{"compound": "1T-tantalum disulphide", "system": "point defect Cr_{Ta}, 1 in 9", "method": "r2SCAN-L", "density of states within about 0.4 eV of the Fermi energy [states/eV per atom]": 0.436, "degree of spin polarisation around E_F [%]": -5.30, "total spin moment per cell [μ_B]": 2.428, "maximum local spin moment [μ_B]": 2.568}
{"compound": "In₂MgRh₃", "space_group": "P3̄m1", "system": "point defect Zn_{In}, 1 in 12", "method": "DFT (PBEsol)", "ΔE_sub [eV]": 0.44}
{"compound": "Bi₂Se₂Te", "space_group": "R3m", "method": "HISS", "conduction-band effective mass [m_e]": 0.16}
{"compound": "Pb₄SnTe₅", "space_group": "I4/mmm", "system": "(110)-oriented surface, 9.6 Å film", "method": "HSEsol", "ionization potential [eV]": 4.72}
{"compound": "Sn4GeC3", "space_group": "P-43m", "method": "DFT (r2SCAN)", "calculated density [g/cc]": 6.404, "mean nearest-neighbor separation [Å]": 2.284, "a [Å]": 5.329, "average bond length from C to its 4 closest atoms [Å]": 2.257, "average bond length from Ge to its 4 closest atoms [Å]": 2.476}
{"compound": "1T-hafnium(IV) selenide", "system": "point defect Ru_{Hf}, 25% Ru", "method": "r2SCAN+rVV10", "total spin moment per cell [μ_B]": 1.916, "maximum local spin moment [μ_B]": 1.150}
{"compound": "Sb₇Y", "space_group": "Pm", "system": "far pair", "method": "DFT (PBEsol)", "density of states within about 0.4 eV of the Fermi energy [states/eV per atom]": 0.172, "pairwise interaction energy ΔE_int (positive = repulsive) [eV]": -0.324}
{"compound": "AlAs₄GaIn₂", "space_group": "I4̄2m", "system": "point defect Pb_{Ga}, 1 in 5", "method": "r2SCAN+rVV10", "remark": "doubtful", "ΔE_sub [eV]": 1.47}
{"compound": "Ti6SnPb", "space_group": "F4132", "method": "DFT-LDA", "remark": "doubtful: it includes the strain energy of another functional's geometry", "formation energy from the elements [eV/atom]": -0.24}
{"compound": "tripotassium orthovanadate", "space_group": "I4̄2m", "system": "(100)-oriented surface, 13.9 Å film", "method": "BLYP", "calculated minimum direct energy gap [eV]": 2.985}
{"compound": "CoPdPt₂", "space_group": "R3̄m", "system": "(112̄0)-oriented surface, 6.8 Å film", "method": "DFT (PBEsol)", "density of states within about 0.2 eV of the Fermi energy [states/eV per atom]": 1.223, "degree of spin polarisation around E_F [%]": -23.06, "maximum local spin moment [μ_B]": 2.113}
{"compound": "MoTa₂W₄", "space_group": "Cm", "system": "(010)-oriented surface, 9.0 Å film", "method": "DFT (r2SCAN)", "density of states within about 0.2 eV of the Fermi energy [states/eV per atom]": 0.665}
{"compound": "CoLaZn", "space_group": "P6̄2m", "method": "DFT (PBEsol)", "C33 [GPa]": 128.9, "C44 [GPa]": 45.55, "ν (Hill average)": 0.340, "polycrystalline longitudinal sound velocity [km s⁻¹]": 3.937, "polycrystalline transverse sound velocity [km s⁻¹]": 1.936, "Debye temperature (elastic) [K]": 245.4}
{"compound": "iron disilicide", "space_group": "P4/mmm", "system": "point defect Ru_{Si}, 1 in 16", "method": "DFT-LDA", "density of states within about 0.4 eV of the Fermi energy [states/eV per atom]": 0.477}
{"compound": "Ba₂InTe₄", "space_group": "P2₁/m", "system": "neutral point defect In_{Te} (site 2 of 3), 28-atom cell, from the pure elements", "method": "SevenNet-l3i5 (machine-learned potential)", "defect formation energy [eV]": 1.06}
{"compound": "chalcopyrite silver aluminium diselenide", "system": "point defect In_{Ag}, 1 in 8", "method": "revPBE0", "calculated E_gap (HOMO-LUMO) [eV]": 1.201}